First-principles data

formula; symmetry; functional; bulk modulus B [GPa]
Ga5SbAs4; I-4; GFN1-xTB (tight binding); 56
Ti2Nb4NiRu5; I4/mmm; PBEsol; 239
BaLa₂Zn₂; Cmmm; PBEsol; 24
BaAs₂B₂O₇; R32; PBEsol; 92